CdHg3Se4 in P-43m / PBE0-1/3 / calculated band gap 1.38 eV
γ′-Ni3Al in Pm-3m, Pb substituting for Ni, 1 in 24 / DFT (LDA) (remark: doubtful: it includes the strain energy of another functional's geometry) / energy of substitution 1.67 eV
thortveitite-type In$_2$Ge$_2$O$_7$ in C2/m, Ge-site Se (Se$_\text{Ge}$), 1 in 8 / DFT-r2SCAN (remark: doubtful) / lattice parameter a 6.590 Å
(10$\bar{1}$0)-oriented trigonal Ta$_2$C surface in P$\bar{3}$1m, 10.9 Å film / DFT-PBEsol / work function Φ 3.85 eV
Sc4SeS3Te2 in Cm / r2SCAN+rVV10 (remark: doubtful) / average electron effective mass 0.54 m_e
orthorhombic Na$_4$TlI$_5$ in Immm, Na-site Cd (Cd$_\text{Na}$) (site 1 of 2), 1 in 12 / N12-SX / calculated maximum gap around the Fermi energy 1.551 eV / calculated electronic gap between occupied and empty levels 0.789 eV / cell spin magnetic moment 1 Bohr magnetons / largest single-site spin moment (m$_{max}$) 0.337 Bohr magnetons
(010)-oriented orthorhombic ordered NbAs$_{0.5}$P$_{0.5}$ surface in Imm2, 15.3 Å film / rMS-RPBEl (remark: doubtful: it includes the strain energy of another functional's geometry) / γ$_{surf}$ 2.37 J/m²
Au$_5$Cu, (100) slab, about 10 Å thick, with Pd for the outermost Au / DFT-r2SCAN / work function Φ 4.92 eV
Zr3TiN in R-3m, Fe substituting for Ti, 1 in 7 / DFT-PBEsol / mean density of states in a window of roughly ±0.4 eV centred on E$_F$ 0.901 states/eV per atom / spin polarization near E$_F$ -2.36 % / cell spin magnetic moment 2.248 Bohr magnetons / largest single-site spin moment (m$_{max}$) 2.586 Bohr magnetons
orthorhombic ordered Cd$_{0.75}$Zn$_{0.25}$Se$_{0.5}$Te$_{0.5}$ in Amm2, neutral Te on the Zn site (Te$_\text{Zn}$), 32-atom cell / r2SCAN+D3(BJ) / cell spin magnetic moment 2 Bohr magnetons / largest single-site spin moment (m$_{max}$) 0.666 Bohr magnetons
(001)-oriented orthorhombic CaSn$_2$Bi$_2$ surface in Cmcm, 9.2 Å film / DFT-r2SCAN / work function Φ 3.78 eV
monoclinic ZrSn$_2$Te$_2$Se$_4$ in Cm / r2SCAN+D3(BJ) / mean bond length at the Te site for 3-fold coordination 2.923 Å
(010)-oriented monoclinic Ca$_2$SiO$_4$ surface in C2/c, 11.0 Å film / DFT-r2SCAN / γ$_{surf}$ 0.72 J/m²
tetragonal Sc$_3$Rh$_2$Al in P4/mmm / HISS / calculated band gap 0.00 eV
Li2BaO2 in P-3m1 / rigid-ion Morse (force field) / bulk modulus B 67 GPa
Y6Al2C, (111) film, about 11 Å thick (on the ordered crystal's own axes), with In for the outermost Al / DFT-PBEsol / calculated band gap 0.00 eV